Simulation summary

| Formula | Space group | Method | Result |
|---|---|---|---|
| AgCoF<sub>5</sub> | #15 | Boltzmann equation in r2SCAN+U | proportion of κ<sub>lat</sub> due to intermode phonon tunnelling at 300 K (Boltzmann transport, r²SCAN+U) 28.02 %; mean relative phonon linewidth at 300 K (r2SCAN+U) 6.0 % |
| hexagonal Bi<sub>2</sub>Ge<sub>2</sub>Te<sub>5</sub> | - | r2SCAN+D4 | average volume per atom 31 Å³ per atom |